We ran GAM on Ag3Ni4Si (space group No. 123) (at 9 gigapascals) (remark: doubtful: the average over energy may be far from the value at the Fermi level itself, and can even change the other way) and found that its density of states within about 0.2 eV of the Fermi level is 0.838 states/eV per atom.